Computed values

Crystal & System & Method & Remark & Result \\
\hline
OH on β-Si$_3$N$_4$(0001) (6.0 Si-H/nm², 6.0 NH/nm²) & associative (non-dissociative) adsorption at 0.67 nm⁻² & RPBE-D3//r²SCAN+rVV10 & not checked against measurements; at best metastable, as a reacted form is lower in r2SCAN+rVV10; a bond of the surface opens & adsorption energy E$_{ads}$ (negative = exothermic) -1.06 eV \\
ClF$_3$ on GaN(0001) with 75% of top Ga sites capped by NH$_2$ and 25% by NH$_3$ & associative (non-dissociative) adsorption at 0.95 nm⁻² & HSE06-D3//r²SCAN+rVV10 & not checked against measurements; the slab has an unscreened polarization field; at best metastable, as a reacted form is lower in r2SCAN+rVV10 & adsorption energy E$_{ads}$ (negative = exothermic) -0.65 eV \\
Ru(acac)2(CO)2 adsorbed on Al-terminated RuAl(100) precovered with 14.9 Al per nm² & 1.61 nm² cell, acac: acetylacetonate & optB88-vdW//rev-vdW-DF2 & the same calculation in rev-vdW-DF2 missed its lab check on clean surfaces; the program warned about an electronic state; an adsorbed state may be short-lived; the layer is metastable & E$_{ads}$ (negative if bound) -1.79 eV \\
CH3CH2I adsorbed on Ru(0001) precovered with 1.3 dmbd per nm² & 1.59 nm² cell, dmbd: 2,3-dimethylbutadiene & optB88-vdW//rev-vdW-DF2 & the same calculation in rev-vdW-DF2 missed its lab check on clean surfaces & E$_{ads}$ (negative if bound) -1.29 eV \\
NH2 adsorbed on fluorinated α-Al2O3(1-102), with 8.2 terminal F and 8.2 bridging F per nm² & coverage 0.82 per nm², intact & r²SCAN+rVV10 & not checked against measurements; the surface is metastable, as it has a lower form; a bond of the surface opens & adsorption energy E$_{ads}$ (negative = exothermic) -2.08 eV \\
CO adsorbed on the Mo(321) surface precovered with 18.9 × 10^14 O atoms/cm² & supercell area of 1.11 nm² & optB88-vdW//rev-vdW-DF2 & the same calculation in rev-vdW-DF2 missed its lab check on clean surfaces; the surface itself rearranges; the layer rearranges into a higher form than its reference, and a lower one may exist; an adsorbed state may be short-lived; the layer has a lower arrangement that the search missed; may include a further rebuilding of the surface & E$_{ads}$ (negative if bound) -1.09 eV; adsorption energy relative to that on the clean surface (positive = destabilized) 1.03 eV \\
SiH(NMe2)3 adsorbed on bare In0.5Ga0.5As(110) & associative (non-dissociative) adsorption at 0.69 nm⁻² & r²SCAN+rVV10 & this method missed its lab check; the alloy is an ordered stand-in & adsorption energy E$_{ads}$ (negative = exothermic) -1.08 eV \\
adsorbed Ir(C$_2$H$_4$)$_2$(acac) on iridium (211) carrying 4.4 Al adatoms/nm² & 1.82 nm² cell, acac: acetylacetonate & optB88-vdW//rev-vdW-DF2 & the same calculation in rev-vdW-DF2 missed its lab check on clean surfaces; an adsorbed state may be short-lived & E$_{ads}$ (negative if bound) -3.60 eV \\
O2 adsorbed on fluorinated bixbyite In2O3(111), with 10.1 F per nm² & coverage 0.56 per nm², intact & HSE06-D3//r²SCAN+rVV10 & not checked against measurements; one of several forms of this termination & adsorption energy E$_{ads}$ (negative = exothermic) -0.18 eV \\
Al(N(CH3)2)3 adsorbed on Al/Ni-terminated NiAl(110) precovered with 6.1 Cl per nm² & 1.64 nm² cell & optB88-vdW//rev-vdW-DF2 & the same calculation in rev-vdW-DF2 missed its lab check on clean surfaces; the search may have missed a lower arrangement of the layer & E$_{ads}$ (negative if bound) -2.57 eV; adsorption energy relative to that on the clean surface (positive = destabilized) 0.13 eV \\
Al(EtCp) adsorbed on Al-terminated Ni2Al3(10-11) & - & RPBE//rev-vdW-DF2 & the same calculation in rev-vdW-DF2 missed its lab check & E$_{ads}$ (negative if bound) -1.26 eV; formation energy, ΔE$_{form}$, using solid Al, CH$_4$ gas and H$_2$ gas as references 7.45 eV \\
Ni(CH$_2$CHCH$_2$)$_2$ adsorbed on (111)-oriented NiSi with Ni/Si termination after predeposition of 2.6 Si atoms/nm² & supercell area of 1.16 nm² & optB88-vdW//rev-vdW-DF2 & the same calculation in rev-vdW-DF2 missed its lab check on clean surfaces & E$_{ads}$ (negative if bound) -1.82 eV; adsorption energy relative to that on the clean surface (positive = destabilized) 1.43 eV \\
CH$_3$ adsorbed on the Cl-precovered Si-terminated C54-TiSi$_2$(111) surface (10.3 Cl/nm²) & supercell area of 1.36 nm² & RPBE//rev-vdW-DF2 & the same calculation in rev-vdW-DF2 missed its lab check on clean surfaces; the surface itself rearranges; the layer rearranges into a lower form than its reference; an adsorbed state may be short-lived; the layer has a lower arrangement that the search missed; may include a further rebuilding of the surface & E$_{ads}$ (negative if bound) -1.03 eV \\
SiH4 adsorbed on Rh(211) precovered with 1.7 acac per nm² & 1.78 nm² cell, acac: acetylacetonate & optB88-vdW//rev-vdW-DF2 & the same calculation in rev-vdW-DF2 missed its lab check on clean surfaces; an adsorbed state may be short-lived; only a state on top of the layer, and a chemisorbed one may have been missed; it may split as it lands & E$_{ads}$ (negative if bound) -0.34 eV \\
Ni(CO)$_4$ on Si-terminated NiSi$_2$(111) with 5.2 H atoms per nm² preadsorbed & supercell area of 1.15 nm² & RPBE//rev-vdW-DF2 & the same calculation in rev-vdW-DF2 missed its lab check on clean surfaces; an adsorbed state may be short-lived & E$_{ads}$ (negative if bound) 0.19 eV; adsorption energy relative to that on the clean surface (positive = destabilized) -0.01 eV \\
SiF$_2$I$_2$/MoSi$_2$(110) (tetragonal phase, Mo/Si-terminated) & - & RPBE//rev-vdW-DF2 & the same calculation in rev-vdW-DF2 missed its lab check & E$_{ads}$ (negative if bound) -0.75 eV; formation energy relative to HF(g), SiH$_4$(g), HI(g) and H$_2$(g) -4.12 eV \\
adsorbed Si$_2$H$_6$ on the silicon-terminated (10-12) surface of TaSi$_2$ already bearing 3.9 N(CH$_3$)$_2$ per square nanometer & supercell area of 1.53 nm² & rev-vdW-DF2 & this method missed its lab check on clean surfaces; an adsorbed state may be short-lived & E$_{ads}$ (negative if bound) -0.33 eV \\
SiMe3(NHSiMe3) adsorbed on bare rutile SnO2(110) & associative (non-dissociative) adsorption at 0.78 nm⁻² & ωB97M-V//r²SCAN+rVV10 & not checked against measurements; depends on the slab's thickness; at best metastable, as a reacted form is lower in r2SCAN+rVV10 & adsorption energy E$_{ads}$ (negative = exothermic) -2.45 eV \\
Mo(CO)6/fluorinated rutile-TiO2(110) (F_t 5.2 nm⁻², F_br 5.2 nm⁻²) & adsorbed without dissociation, 0.87/nm² & r²SCAN+rVV10 & not checked against measurements; the gap nearly closes, so it's sensitive to the cell and method; depends on the slab's thickness; the surface is metastable, as it has a lower form & adsorption energy E$_{ads}$ (negative = exothermic) -0.50 eV \\
MoF$_5$ on Si-terminated Mo$_3$Si(110) with 7.4 Cl atoms per nm² preadsorbed & supercell area of 1.35 nm² & RPBE//rev-vdW-DF2 & the same calculation in rev-vdW-DF2 missed its lab check on clean surfaces; the layer rearranges into a higher form than its reference, and a lower one may exist; it may split as it lands & E$_{ads}$ (negative if bound) 1.13 eV \\
MoO2Cl2 adsorbed on fluorinated MgO(111), with 13.1 bridging F per nm² & coverage 1.09 per nm², intact & rev-vdW-DF2//r²SCAN+rVV10 & not checked against measurements & adsorption energy E$_{ads}$ (negative = exothermic) -0.28 eV \\
SiH2(NHtBu)2 adsorbed on hydroxylated β-Ga2O3(010), with 5.8 terminal OH and 5.8 bridging OH per nm² & associative (non-dissociative) adsorption at 0.49 nm⁻² & ωB97M-V//r²SCAN+rVV10 & not checked against measurements & adsorption energy E$_{ads}$ (negative = exothermic) -1.18 eV \\
Ni(iPr-dad)2 adsorbed on Ni(111) & iPr-dad: 1,4-diisopropyl-1,4-diazabutadiene & r²SCAN+rVV10//rev-vdW-DF2 & the same calculation in rev-vdW-DF2 missed its lab check & E$_{ads}$ (negative if bound) -3.67 eV \\
N(CH$_3$)$_3$ at Al-terminated ZrAl$_3$(110) (D0₂₃ phase) & - & rev-vdW-DF2 & this method missed its lab check & E$_{ads}$ (negative if bound) -1.15 eV; E$_f$ [CH$_4$(g)/NH$_3$(g)/H$_2$(g) reference] 1.48 eV \\
SiH$_2$I$_2$ on Si-terminated CoSi$_2$(111) with 6.3 I atoms per nm² preadsorbed & supercell area of 1.12 nm² & RPBE//rev-vdW-DF2 & the same calculation in rev-vdW-DF2 missed its lab check on clean surfaces; the layer has a lower arrangement that the search missed & E$_{ads}$ (negative if bound) 0.51 eV; adsorption energy relative to that on the clean surface (positive = destabilized) 0.27 eV \\
Mo(CO)6 adsorbed on aminated monoclinic HfO2(001), with 3.8 bridging NH2 and 3.8 bridging OH per nm² & coverage 0.95 per nm², intact & r²SCAN+rVV10 & not checked against measurements; the surface is metastable, as it has a lower form & adsorption energy E$_{ads}$ (negative = exothermic) -0.64 eV \\
SiMe2(NMe2)2 adsorbed on 4H-SiC(0001), with one H on each top Si atom & associative (non-dissociative) adsorption at 1.02 nm⁻² & rev-vdW-DF2//r²SCAN+rVV10 & not checked against measurements & adsorption energy E$_{ads}$ (negative = exothermic) -0.41 eV \\
Si(OEt)4 adsorbed on bare hexagonal La2O3(0001) & associative (non-dissociative) adsorption at 0.83 nm⁻² & r²SCAN+rVV10 & not checked against measurements & adsorption energy E$_{ads}$ (negative = exothermic) -2.45 eV \\
SiH$_2$Cl$_2$ adsorbed on Si-terminated MnP-type RhSi(011) (axes b < a < c) precovered with 17.7 F per nm² & supercell area of 1.58 nm² & rev-vdW-DF2 & this method missed its lab check on clean surfaces; the surface itself rearranges; the layer rearranges into a lower form than its reference; an adsorbed state may be short-lived; the layer has a lower arrangement that the search missed; may include a further rebuilding of the surface & E$_{ads}$ (negative if bound) -0.31 eV; adsorption energy relative to that on the clean surface (positive = destabilized) 0.16 eV \\
SiH$_4$ adsorbed on Si-terminated IrSi(011) (axes b < a < c) with 7.6 Si per nm² adsorbed beforehand & supercell area of 1.57 nm² & optB88-vdW//rev-vdW-DF2 & the same calculation in rev-vdW-DF2 missed its lab check on clean surfaces & E$_{ads}$ (negative if bound) -0.35 eV \\
Ta(CH$_3$)$_3$Cl$_2$ on Al-terminated Al$_3$Ta(110) with 17.9 Ta atoms per nm² preadsorbed & supercell area of 1.4 nm² & r²SCAN+rVV10//rev-vdW-DF2 & the same calculation in rev-vdW-DF2 missed its lab check on clean surfaces; it may split as it lands & E$_{ads}$ (negative if bound) -6.30 eV \\
SiHCl$_3$ adsorbed on the silicon-terminated (112) face of tetragonal WSi$_2$ already covered with 14.5 fluorine atoms per square nanometer & supercell area of 1.24 nm² & RPBE//rev-vdW-DF2 & the same calculation in rev-vdW-DF2 missed its lab check on clean surfaces; the surface itself rearranges; the layer rearranges into a lower form than its reference; the layer has a lower arrangement that the search missed; may include a further rebuilding of the surface & E$_{ads}$ (negative if bound) 0.26 eV; adsorption energy relative to that on the clean surface (positive = destabilized) 0.04 eV \\